Simulation summary

Q: What does crystal optics for second-harmonic generation (r²SCAN+rVV10's bands, shifted to HSE06's gap) give for Li2Zn2In3P5 in I-4m2, tetragonal (wavelength: 10600)?
A: The birefringence at a wavelength of 10600 nm is 0.033 and the short-wavelength phase-matching limit of the SHG output is 1785 nm.